SrMnO3 (Pm-3m) | r²SCAN+U | formation enthalpy -2.5 eV per atom
MgAl2S4 (Pnma), positive charge carriers (holes) | r²SCAN with spin–orbit coupling | maximum power factor per unit relaxation time (PF/τ) at 300 K 18 ×10¹⁰ W/(m K² s) | maximum power factor per unit relaxation time (PF/τ) at 600 K 37 ×10¹⁰ W/(m K² s) | maximum power factor per unit relaxation time (PF/τ) at 900 K 46 ×10¹⁰ W/(m K² s)
YAgSb2 (P4/nmm) | PBEsol with spin–orbit coupling | intrinsic resistivity at 300 K 23 uOhm cm
BaS3O9 (P21) | HSE06 | high-frequency dielectric constant 2.37 | refractive index 1.54 | linear birefringence 0.047 | sub-bandgap reflectance 0.045 | αe 15.3 Å³ per formula unit
Mg2ZnSe2S (Cmc21) | r2SCAN | high-frequency dielectric constant 4.62 | ionic dielectric constant 2.81 | refractive index 2.15 | linear birefringence 0.026 | sub-bandgap reflectance 0.133 | αe 18.7 Å³ per formula unit
Mg2ZnTeO6 (R3), at 300 K | r2SCAN | 50% thermal conductivity accumulation frequency at 100 nm grain size 81 cm⁻¹ | 90% thermal conductivity accumulation frequency at 100 nm grain size 186 cm⁻¹
V7S8 (P-1), at 300 K | r2SCAN | 50% thermal conductivity accumulation frequency at 100 nm grain size 89 cm⁻¹ | 90% thermal conductivity accumulation frequency at 100 nm grain size 171 cm⁻¹
MgAu2O4 (I41/a), electrons | r²SCAN with spin–orbit coupling | maximum power factor per unit relaxation time (PF/τ) at 300 K 11 ×10¹⁰ W/(m K² s) | maximum power factor per unit relaxation time (PF/τ) at 600 K 23 ×10¹⁰ W/(m K² s) | maximum power factor per unit relaxation time (PF/τ) at 900 K 27 ×10¹⁰ W/(m K² s)